compound, symmetry, case, theory, result
monoclinic Y4Ga2O9(11-1) surface, P21/c, -, r2SCAN, surface energy 1.24 J/m²
pyrochlore Gd2Ru2O7, -, -, r2SCAN, shear modulus 92 GPa; Young's modulus 240 GPa
orthorhombic Ta9Nb18CoB36, Imm2, non-spin-polarized, r2SCAN, volume 10.5 Å³ per atom
tetragonal ordered InSb0.5As0.5, P-4m2, -, r2SCAN+rVV10, density 5.65 g/cm³; energy above competing phases 23 meV/atom; cohesive energy 3.05 eV/atom; states at Fermi level 0.00 per eV per atom
Zn3In2F8, C2/m, -, r2SCAN, density 4.24 g/cm³; energy above competing phases 42 meV/atom; cohesive energy 3.58 eV/atom
orthorhombic CaPtCd, Pnma, -, r2SCAN, density 8.72 g/cm³; energy above competing phases -19 meV/atom; cohesive energy 3.74 eV/atom; states at Fermi level 0.34 per eV per atom
orthorhombic K2Zn3Se4, Ibam, -, DD-RSH-CAM with spin-orbit coupling, computed excess of the least direct gap over the band gap by DD-RSH-CAM 0.05 eV
Mg2Ge3O8, P4332, (210) surface, r2SCAN, surface energy 1.33 J/m²